Simulation summary

r2SCAN with half a core hole run on underdense amorphous InGaZnO4 of density 4.75 g/cm³, O atom (neighbours Ga at 1.82 Å (which has 4 O), Zn at 1.92 Å (4 O), In at 2.05 Å (5 O)), defect-free, quenched sample 3, 1 eV broadening, energy scale calibrated to ZnO's measured peak (remark: not checked against measurements; a learned potential made the glass) finished: O K-edge absorption intensity at the top of peak 1 of 3 (as a cross section) = 1.15 Mb, O K-edge XANES peak height (absolute cross section, 2nd of 3 peaks) = 0.51 Mb, O K-edge NEXAFS cross section at the 3rd of 3 maxima = 0.55 Mb
r2SCAN with a full core hole run on amorphous In-Ga-Zn-O (In:Ga:Zn = 1:1:4), O atom (neighbours Ga at 1.90 Å (which has 4 O), Zn at 1.94 Å (4 O), Zn at 1.98 Å (3 O), Zn at 2.05 Å (3 O); 3.17 Å from the defect) at an O vacancy (charge 0; the missing O was bonded to 4 Zn; nearest metals Zn at 1.5 Å, Zn at 1.8 Å, Zn at 1.9 Å, Zn at 3.2 Å and Zn at 3.3 Å), 1 eV broadening, energy scale calibrated to ZnO's measured peak (remark: not checked against measurements; a learned potential made the glass) finished: O K-edge absorption intensity at the top of peak 1 of 4 (as a cross section) = 1.07 Mb, O K-edge XANES peak height (absolute cross section, 2nd of 4 peaks) = 0.89 Mb, O K-edge NEXAFS cross section at the 3rd of 4 maxima = 0.95 Mb, O K-edge XAS peak cross-section (peak 4 of 4) = 0.40 Mb
LAK with a full core hole on r2SCAN geometries run on amorphous In-Ga-Zn-O (In:Ga:Zn = 3:1:2), O atom (neighbours Ga at 1.82 Å (which has 4 O), In at 2.11 Å (5 O), Zn at 2.18 Å (4 O), In at 2.22 Å (6 O); 1.58 Å from the defect) at an O vacancy (charge +2; the missing O was bonded to 1 In, 2 Ga and 1 Zn; nearest metals Zn at 2.0 Å, In at 2.1 Å, Ga at 2.2 Å, Ga at 2.3 Å and In at 3.7 Å), 1 eV broadening, energy scale calibrated to ZnO's measured peak (remark: not checked against measurements; a learned potential made the glass; includes a lasting rearrangement of the glass) finished: O K-edge absorption intensity at the top of peak 1 of 3 (as a cross section) = 1.05 Mb, O K-edge XANES peak height (absolute cross section, 2nd of 3 peaks) = 0.68 Mb, O K-edge NEXAFS cross section at the 3rd of 3 maxima = 0.75 Mb
r2SCAN with half a core hole run on amorphous In-Zn oxide (In:Zn = 1:3), O atom (neighbours Zn at 1.92 Å (which has 4 O), Zn at 1.93 Å (4 O), Zn at 1.96 Å (4 O), Zn at 2.02 Å (5 O)), defect-free, quenched sample 1, 1 eV broadening, energy scale calibrated to ZnO's measured peak (remark: not checked against measurements; a learned potential made the glass) finished: O K-edge absorption intensity at the top of peak 1 of 4 (as a cross section) = 0.84 Mb, O K-edge XANES peak height (absolute cross section, 2nd of 4 peaks) = 1.07 Mb, O K-edge NEXAFS cross section at the 3rd of 4 maxima = 0.89 Mb, O K-edge XAS peak cross-section (peak 4 of 4) = 0.85 Mb
LAK with a full core hole on r2SCAN geometries run on a-InGaO (In:Ga = 3:1), O atom (neighbours In at 2.11 Å (which has 6 O), In at 2.12 Å (5 O), In at 2.25 Å (5 O), In at 2.26 Å (6 O)), defect-free, quenched sample 1, 1 eV broadening, energy scale calibrated to ZnO's measured peak (remark: not checked against measurements; a learned potential made the glass) finished: O K-edge absorption intensity at the top of peak 1 of 4 (as a cross section) = 1.13 Mb, O K-edge XANES peak height (absolute cross section, 2nd of 4 peaks) = 0.56 Mb, O K-edge NEXAFS cross section at the 3rd of 4 maxima = 0.59 Mb, O K-edge XAS peak cross-section (peak 4 of 4) = 0.36 Mb
LAK with a full core hole on r2SCAN geometries run on non-crystalline In2O3, O atom (of a hydroxyl; neighbours In at 2.23 Å (which has 6 O), In at 2.28 Å (6 O), In at 2.38 Å (6 O), In at 2.58 Å (6 O); H at 0.970 Å; 0.97 Å from the defect) at interstitial H (charge +1; as a hydroxyl; nearest metals In at 2.5 Å, In at 2.5 Å, In at 2.6 Å, In at 2.7 Å and In at 2.8 Å), 1 eV broadening, energy scale calibrated to ZnO's measured peak (remark: not checked against measurements; a learned potential made the glass) finished: O K-edge absorption intensity at the top of peak 1 of 2 (as a cross section) = 1.15 Mb, O K-edge XANES peak height (absolute cross section, 2nd of 2 peaks) = 1.11 Mb
r2SCAN with a full core hole run on amorphous In-Ga-Zn-O (In:Ga:Zn = 1:3:6), mean spectrum of 8 random O atoms, defect-free, quenched sample 2, 1 eV broadening, energy scale calibrated to ZnO's measured peak (remark: not checked against measurements; a learned potential made the glass) finished: maximum cross section σ_max of the sole O K-edge absorption peak = 1.04 Mb
LAK with a full core hole on r2SCAN geometries run on amorphous In-Ga-Zn-O (In:Ga:Zn = 1:2:1), O atom (neighbours Ga at 1.90 Å (which has 4 O), Zn at 1.90 Å (4 O), In at 2.10 Å (6 O), In at 2.47 Å (6 O)), defect-free, quenched sample 3, 1 eV broadening, energy scale calibrated to ZnO's measured peak (remark: not checked against measurements; a learned potential made the glass) finished: O K-edge absorption intensity at the top of peak 1 of 2 (as a cross section) = 1.15 Mb, O K-edge XANES peak height (absolute cross section, 2nd of 2 peaks) = 0.94 Mb
r2SCAN with a full core hole run on a-InGaO (In:Ga = 1:1), O atom (neighbours Ga at 1.84 Å (which has 4 O), Ga at 2.01 Å (5 O), In at 2.08 Å (6 O); 2.77 Å from the defect) at an O vacancy (charge +2; the missing O was bonded to 2 In and 1 Ga; nearest metals In at 2.1 Å, In at 2.4 Å, Ga at 2.6 Å, Ga at 3.6 Å and In at 3.7 Å), 1 eV broadening, energy scale calibrated to ZnO's measured peak (remark: not checked against measurements; a learned potential made the glass; includes a lasting rearrangement of the glass) finished: O K-edge absorption intensity at the top of peak 1 of 4 (as a cross section) = 1.00 Mb, O K-edge XANES peak height (absolute cross section, 2nd of 4 peaks) = 0.94 Mb, O K-edge NEXAFS cross section at the 3rd of 4 maxima = 0.41 Mb, O K-edge XAS peak cross-section (peak 4 of 4) = 0.45 Mb
r2SCAN with half a core hole run on amorphous In-Ga-Zn-O (In:Ga:Zn = 5:1:3), O atom (neighbours Zn at 1.84 Å (which has 3 O), Zn at 2.01 Å (5 O), In at 2.18 Å (6 O), In at 2.22 Å (6 O); 3.13 Å from the defect) at an O vacancy (charge +2; the missing O was bonded to 1 Ga and 2 Zn; nearest metals Zn at 2.4 Å, Zn at 2.5 Å, Ga at 2.7 Å, In at 2.9 Å and Ga at 3.4 Å), 1 eV broadening, energy scale calibrated to ZnO's measured peak (remark: not checked against measurements; a learned potential made the glass) finished: O K-edge absorption intensity at the top of peak 1 of 3 (as a cross section) = 0.78 Mb, O K-edge XANES peak height (absolute cross section, 2nd of 3 peaks) = 1.08 Mb, O K-edge NEXAFS cross section at the 3rd of 3 maxima = 0.90 Mb
r2SCAN with a full core hole run on amorphous In-Ga-Zn-O (In:Ga:Zn = 4:1:1), O atom (neighbours Ga at 1.86 Å (which has 4 O), Zn at 2.03 Å (4 O), Zn at 2.07 Å (4 O), In at 2.30 Å (4 O); 2.62 Å from the defect) at an O vacancy (charge 0; the missing O was bonded to 1 In, 1 Ga and 2 Zn; nearest metals Ga at 1.6 Å, In at 1.7 Å, Zn at 2.4 Å, Zn at 2.5 Å and Zn at 3.5 Å), 1 eV broadening, energy scale calibrated to ZnO's measured peak (remark: not checked against measurements; a learned potential made the glass) finished: O K-edge absorption intensity at the top of peak 1 of 2 (as a cross section) = 1.17 Mb, O K-edge XANES peak height (absolute cross section, 2nd of 2 peaks) = 1.01 Mb
r2SCAN with a full core hole run on amorphous In-Ga-Zn oxide (In:Ga:Zn = 3:1:1), O atom (neighbours Zn at 1.91 Å (which has 4 O), Zn at 2.03 Å (5 O), In at 2.16 Å (6 O), Zn at 2.28 Å (5 O)), defect-free, quenched sample 1, 1 eV broadening, energy scale calibrated to ZnO's measured peak (remark: not checked against measurements; a learned potential made the glass) finished: O K-edge absorption intensity at the top of peak 1 of 5 (as a cross section) = 1.06 Mb, O K-edge XANES peak height (absolute cross section, 2nd of 5 peaks) = 0.82 Mb, O K-edge NEXAFS cross section at the 3rd of 5 maxima = 0.49 Mb, O K-edge XAS peak cross-section (peak 4 of 5) = 0.46 Mb, O K-edge XAS peak cross-section (peak 5 of 5) = 0.40 Mb